{"formula": "H interstitial in low-density amorphous InGaZnO4 (5.24 g/cm³)", "case": "sample mean", "xc": "r2SCAN + transition-state theory", "remark": "a learned potential made the glass; the activation energy is too high, to judge by measurements", "log10 of the defect's diffusivity in cm²/s (charge +1, at 100 °C)": -17.5, "log10 of the defect's diffusivity in cm²/s (charge +1, at 200 °C)": -14.2, "log10 of the defect's diffusivity in cm²/s (charge +1, at 300 °C)": -12.1, "log10 of the defect's diffusivity in cm²/s (charge +1, at 400 °C)": -10.7}